Simulation summary

AuAgIr4Y6 (space group #139) by DFT-PBEsol → ΔHf -0.72 eV/atom
GaCo2Hf (space group #131) by DFT-PBEsol → ΔHf -0.39 eV/atom
Y2Ge3Si2 (space group #12) by DFT-PBEsol → ΔHf -0.53 eV/atom
K2SiBr6 (space group #87) by DFT-PBEsol → ΔHf -1.32 eV/atom
PtLa2Ba (space group #166) by PET-OMat-S (machine-learned potential) → ΔHf -0.56 eV/atom
Pb2SiS4 (space group #40) by SevenNet-0 (machine-learned potential) → ΔHf -0.62 eV/atom
IrTi3 (space group #71) by RPA@PBEsol (remark: doubtful: it includes the strain energy of another functional's geometry) → ΔHf -0.54 eV/atom
Al2La2SrGe4 (space group #1), P1 ordered phase by PET-MAD-S 1.6 (machine-learned potential) → ΔHf -0.70 eV/atom
CuTiHf (space group #129) by DFT-HSE06 (remark: doubtful: it includes the strain energy of another functional's geometry) → ΔHf -0.10 eV/atom
Ge3Si2C (space group #8) by DFT-r2SCAN → ΔHf 0.26 eV/atom
Zn2Cr4CP (space group #164) by DFT-PBEsol → ΔHf 0.00 eV/atom
TiZrN2 (space group #8) by DFT (LDA) (remark: doubtful: it includes the strain energy of another functional's geometry) → ΔHf -2.36 eV/atom
Heusler SnCo2V by DFT-r2SCAN → ΔHf -0.10 eV/atom
RuCa3S6 (space group #167) by AM05 (remark: doubtful: it includes the strain energy of another functional's geometry) → ΔHf -1.16 eV/atom
rhombohedral TiBaO3 by DFT-PBEsol → ΔHf -3.19 eV/atom [measured: TiBaO3 (P4mm): formation enthalpy = -1659.8 kJ/mol (298 K)]
Np2KTe6 (space group #71) by DFT-r2SCAN → ΔHf -1.06 eV/atom
PbPd7Sb2 (space group #69) by r2SCAN+SOC (remark: doubtful: it includes the strain energy of another functional's geometry) → ΔHf -0.37 eV/atom
SnNiCaGe2 (space group #107) by rMS-RPBEl (remark: doubtful: it includes the strain energy of another functional's geometry) → ΔHf -0.40 eV/atom
Al2MgGeO6 (space group #148) by RPA@r2SCAN → ΔHf -2.84 eV/atom
Pt6NiBi (space group P4/mmm) by PET-OMat-S (machine-learned potential) → ΔHf -0.02 eV/atom
MgCd2Te3 (space group Cm), Cm order by PET-OMat-S (machine-learned potential) → ΔHf -0.60 eV/atom
Ni2MoW (space group #123) by rMS-RPBEl → ΔHf 0.06 eV/atom
C4Cl3CoO4Si (space group #146) by DFT-r2SCAN (remark: doubtful: it includes the strain energy of another functional's geometry) → ΔHf -0.91 eV/atom
Al3InNSb3 (space group #25) by SOGGA11 → ΔHf -0.02 eV/atom